Computed values

Within AM05, a lead substitutional on magnesium (next to 9 In and 3 Mg) in Mg₄In₃ in No. 176 (1 in 16) is found to have a near-Fermi-level density of states (DOS, window half-width ≈ 0.4 eV) of 0.441 states/eV per atom. Within SG4, a neutral vacant aluminum site in LaCuAlSi₂ in No. 119 (25-atom cell) is found to have a near-Fermi-level density of states (DOS, window half-width ≈ 0.4 eV) of 0.435 states/eV per atom. Within HSE06, an antimony substitutional on iron in FeIn₂O₄ in No. 141 (1 in 4) is found to have a near-Fermi-level density of states (DOS, window half-width ≈ 0.4 eV) of 0.072 states/eV per atom, a spin polarization P close to the Fermi level of -13.91 %, a net μ_spin per cell of 11.92 μB and a maximum site-projected spin moment of 3.492 μB. A neutral calcium-on-palladium antisite defect (site 3 of 4) in Ca₂Pd₇GaP₃ in No. 119 (26-atom cell) was studied in WC, where its near-Fermi-level density of states (DOS, window half-width ≈ 0.4 eV) equals 0.402 states/eV per atom. Ca2AuCu3Ge4 in P-4m2 was studied in EV93, where its near-Fermi-level density of states (DOS, window half-width ≈ 0.4 eV) equals 0.381 states/eV per atom. Within rVV10, ruthenium diselenide in No. 12 is found to have a near-Fermi-level density of states (DOS, window half-width ≈ 0.4 eV) of 0.462 states/eV per atom. A neutral Ni vacancy (site 2 of 7) in PtNi14Cu in Amm2 (48-atom cell) was studied in PBEsol, where its near-Fermi-level density of states (DOS, window half-width ≈ 0.4 eV) equals 1.527 states/eV per atom, its spin polarization P close to the Fermi level equals -61.15 % and its maximum site-projected spin moment equals 0.717 μB. A mercury substitutional on zinc in Cu₂ZnGeSTe₃ in No. 8 (1 in 4) was studied in PBEsol, where its near-Fermi-level density of states (DOS, window half-width ≈ 0.4 eV) equals 0.151 states/eV per atom. Within TM, a neutral Ag vacancy in Sc4Au2AgGa in R-3m (32-atom cell) is found to have a near-Fermi-level density of states (DOS, window half-width ≈ 0.4 eV) of 0.901 states/eV per atom. Within HSE06, a neutral vacant iridium site (site 1 of 3) in V₂Ru₃Ir₃ in No. 6 (32-atom cell) is found to have a near-Fermi-level density of states (DOS, window half-width ≈ 0.4 eV) of 0.647 states/eV per atom. An iodine substitutional on selenium (site 1 of 4) in TaMoS₂Se₂ in No. 156 (1 in 12) was studied in TASK, where its near-Fermi-level density of states (DOS, window half-width ≈ 0.4 eV) equals 0.430 states/eV per atom. Within PBEsol, an oxygen substitutional on nitrogen (site 2 of 6) in Hf₆ZrCN₆ in No. 8 (1 in 18) is found to have a near-Fermi-level density of states (DOS, window half-width ≈ 0.4 eV) of 0.277 states/eV per atom.